DFT results

1. ordered Ta$_{0.5}$Nb$_{0.5}$Ga$_{3}$ [Cmme, no. 67], 2 + 2 superlattice: DFT (PBEsol) density of states within about 0.4 eV of the Fermi level 0.227 states/eV per atom
2. α-Ti [P6$_{3}$/mmc, no. 194]: WC density of states within about 0.4 eV of the Fermi level 1.198 states/eV per atom
3. PtPdTe$_{2}$Se$_{2}$ [Pm, no. 6]: DFT (LDA) density of states within about 0.4 eV of the Fermi level 0.393 states/eV per atom
4. HfZrCN [C2/m], 1 + 1 superlattice: DFT (PBEsol) density of states within about 0.4 eV of the Fermi level 0.235 states/eV per atom
5. ordered Hf$_{0.5}$Ti$_{0.5}$ [P-3m1, no. 164], 2 + 2 superlattice: DFT (PBEsol) density of states within about 0.4 eV of the Fermi level 1.098 states/eV per atom, Drude plasma energy (mean over directions) 3.618 eV, Drude plasma energy (in the basal plane) 3.808 eV, Drude plasma energy (along c) 3.203 eV, resistivity times mean free path, ρλ (mean over directions) 14.11 10⁻¹⁶ Ω m², resistivity times mean free path, ρλ (in the basal plane) 13.34 10⁻¹⁶ Ω m²
6. Mg$_{2}$AuAgZn$_{2}$ [P-6m2, no. 187]: DFT (PBE) density of states within about 0.4 eV of the Fermi level 0.278 states/eV per atom
7. Hf$_{5}$Nb [Cm, no. 8]: MS2 density of states within about 0.4 eV of the Fermi level 1.096 states/eV per atom
8. Li$_{2}$BaSi [Pmmn, no. 59]: DFT (r2SCAN) density of states within about 0.4 eV of the Fermi level 0.125 states/eV per atom
9. ZnPb4 [Ccce]: DFT (PBEsol) (remark: doubtful) density of states within about 0.4 eV of the Fermi level 0.441 states/eV per atom
10. ScVAl2Sb2 [F222]: DFT (PBE) density of states within about 0.4 eV of the Fermi level 0.635 states/eV per atom
11. Ta2PSbS2 [Cm]: AM05 (remark: doubtful: the average over energy may be far from the value at the Fermi level itself, and can even change the other way) density of states within about 0.4 eV of the Fermi level 0.365 states/eV per atom
12. Cu2OS [P-4m2]: MS2 density of states within about 0.4 eV of the Fermi level 0.435 states/eV per atom
13. CuCoNiGe2 [Pm], 4 + 4 superlattice: DFT (r2SCAN) density of states within about 0.4 eV of the Fermi level 0.516 states/eV per atom
14. YFeNi$_{3}$Pt [P-6m2, no. 187]: DFT (r2SCAN) density of states within about 0.4 eV of the Fermi level 0.794 states/eV per atom, spin polarisation near the Fermi level -54.91 %, largest spin moment on one atom 3.018 μB
15. Co$_{3}$Pd [Imm2, no. 44]: DFT (LDA) density of states within about 0.4 eV of the Fermi level 1.000 states/eV per atom, spin polarisation near the Fermi level -61.84 %, largest spin moment on one atom 1.729 μB
16. Fe2NiB3 [Cmcm]: DFT (r2SCAN) (remark: doubtful: the average over energy may be far from the value at the Fermi level itself, and can even change the other way) density of states within about 0.4 eV of the Fermi level 0.463 states/eV per atom, spin polarisation near the Fermi level -22.41 %
17. ordered Nb$_{3}$Al$_{0.5}$Ga$_{0.5}$ [Pm-3, no. 200], 1 + 1 superlattice: LAK density of states within about 0.4 eV of the Fermi level 1.117 states/eV per atom
18. CsNaAu2 [P4/mmm]: WC density of states within about 0.4 eV of the Fermi level 0.104 states/eV per atom
19. TaNb3N4 [Pmm2]: DFT (PBE) density of states within about 0.4 eV of the Fermi level 0.201 states/eV per atom
20. TiRuRhCo [Pmmm, no. 47]: DFT (PBEsol) density of states within about 0.4 eV of the Fermi level 1.153 states/eV per atom
21. Pb2GeSi [P-4m2]: SCAN density of states within about 0.4 eV of the Fermi level 0.127 states/eV per atom
22. RuCoZnGe [F-43m, no. 216]: DFT (PBE) density of states within about 0.4 eV of the Fermi level 0.474 states/eV per atom
23. TiPdPtNiSi$_{4}$ [Pm, no. 6], 2 + 2 superlattice: DFT (PBE) (remark: doubtful: the average over energy may be far from the value at the Fermi level itself, and can even change the other way) density of states within about 0.4 eV of the Fermi level 0.562 states/eV per atom
24. CoCu [P4/mmm, no. 123], 1 + 1 superlattice: LDA (VWN) density of states within about 0.4 eV of the Fermi level 1.140 states/eV per atom, spin polarisation near the Fermi level -68.20 %, largest spin moment on one atom 1.659 μB
25. Ba$_{2}$Sb [I4/mmm, no. 139]: WC density of states within about 0.4 eV of the Fermi level 0.688 states/eV per atom
26. ZrTiSe4 [P-3m1], 1 + 1 superlattice: revPBE density of states within about 0.4 eV of the Fermi level 0.262 states/eV per atom
27. Au$_{3}$CuSn$_{2}$Sb$_{2}$ [P2/m, no. 10], 1 + 1 superlattice: DFT (r2SCAN) density of states within about 0.4 eV of the Fermi level 0.379 states/eV per atom
28. ZnFeCo$_{2}$ [P4/mmm, no. 123]: DFT (PBEsol) density of states within about 0.4 eV of the Fermi level 0.820 states/eV per atom, spin polarisation near the Fermi level -41.57 %, largest spin moment on one atom 2.685 μB
29. BaLaAl$_{4}$ [P6/mmm, no. 191]: DFT (PBEsol) density of states within about 0.4 eV of the Fermi level 0.667 states/eV per atom
30. YAgMg [P63/mmc]: DFT (LDA) density of states within about 0.4 eV of the Fermi level 0.798 states/eV per atom
31. Y$_{2}$CF [R-3m, no. 166]: WC density of states within about 0.4 eV of the Fermi level 0.373 states/eV per atom
32. WN [P6$_{3}$/mmc, no. 194]: DFT (r2SCAN) density of states within about 0.4 eV of the Fermi level 0.304 states/eV per atom